First-principles data

m-hafnium(IV) oxide, (Sr_Hf–Zr_Hf) defect complex, charge -1, spin 1/2, about C1 symmetry, nucleus: Hf with 7 O at 2.03 to 2.28 Å, 3.89 Å from the atom with the most spin by PBEsol on HSE06 geometries (remark: the isotropic part lacks core polarization) -> A_iso(¹⁷⁷Hf) 3.77 MHz, dipolar ¹⁷⁷Hf hyperfine coupling constant T (A∥ = a_iso + 2T) 3.92 MHz